First-principles data

crystal  symmetry  case  functional  near-Fermi-level density of states (DOS, window half-width ≈ 0.2 eV) [states/eV per atom]
ordered Ni2Hf0.5Zr0.5Si2  Cmmm  +1% [010] uniaxial strain  PBE  0.555